We ran r2SCAN+U on triclinic Sr2Co(SeO3)3 (space group P-1) and found that its n(Co 3d) per atom summed over filled states is 7.2, its DOS-weighted average of E − E_VBM over occupied Co 3d states is -2.38 eV, its n(Se 4p) per atom summed over filled states is 2.1, its DOS-weighted average of E − E_VBM over occupied Se 4p states is -5.17 eV, its n(O 2p) per atom summed over filled states is 5.0 and its DOS-weighted average of E − E_VBM over occupied O 2p states is -2.97 eV.
When monoclinic Ba2PaPuO6 (space group P2_1/c) is calculated with r2SCAN+U, the n(Pu 6d) per atom summed over filled states is 1.2, the DOS-weighted average of E − E_VBM over occupied Pu 6d states is -4.39 eV, the n(Pu 5f) per atom summed over filled states is 5.3, the DOS-weighted average of E − E_VBM over occupied Pu 5f states is -0.44 eV, the n(O 2p) per atom summed over filled states is 4.8 and the DOS-weighted average of E − E_VBM over occupied O 2p states is -3.84 eV.
We ran r2SCAN on HfZrTiNi3PdAs4 (space group Pm) and found that its n(Ni 3d) per atom summed over filled states is 8.9, its nickel 3d band centre (filled states only, Fermi level at zero) is -2.22 eV, its n(Pd 4d) per atom summed over filled states is 9.1, its palladium 4d band centre (filled states only, Fermi level at zero) is -3.96 eV, its n(As 4s) per atom summed over filled states is 1.6 and its arsenic 4s band centre (filled states only, Fermi level at zero) is -12.23 eV.
We ran r2SCAN on 2H-NaTaS2 and found that its n(Ta 5d) per atom summed over filled states is 4.0, its n(S 3p) per atom summed over filled states is 4.7 and its DOS-weighted average of E − E_VBM over occupied S 3p states is -4.79 eV.
We ran r2SCAN on orthorhombic PrNiGa2 (space group Cmmm) and found that its n(Pr 5d) per atom summed over filled states is 2.2, its praseodymium 5d band centre (filled states only, Fermi level at zero) is -2.14 eV, its n(Ni 3d) per atom summed over filled states is 8.8, its nickel 3d band centre (filled states only, Fermi level at zero) is -1.92 eV, its n(Ga 4s) per atom summed over filled states is 1.1 and its gallium 4s band centre (filled states only, Fermi level at zero) is -6.49 eV.
We ran r2SCAN on orthorhombic AgZn2F5 (space group Cmcm) and found that its n(Ag 4d) per atom summed over filled states is 10, its DOS-weighted average of E − E_VBM over occupied Ag 4d states is -1.02 eV, its n(Zn 3d) per atom summed over filled states is 10, its DOS-weighted average of E − E_VBM over occupied Zn 3d states is -4.62 eV, its n(F 2p) per atom summed over filled states is 5.8 and its DOS-weighted average of E − E_VBM over occupied F 2p states is -4.39 eV.
When C3H7ClFN (space group P21/c) is calculated with r2SCAN+rVV10, the n(C 2p) per atom summed over filled states is 2.7, the DOS-weighted average of E − E_VBM over occupied C 2p states is -5.05 eV, the n(H 1s) per atom summed over filled states is 0.6, the DOS-weighted average of E − E_VBM over occupied H 1s states is -5.62 eV, the n(N 2p) per atom summed over filled states is 3.4 and the DOS-weighted average of E − E_VBM over occupied N 2p states is -6.39 eV.
When monoclinic Sr3Ce2ZrN6 (space group C2/m) is calculated with r2SCAN, the n(N 2p) per atom summed over filled states is 4.2 and the DOS-weighted average of E − E_VBM over occupied N 2p states is -1.35 eV.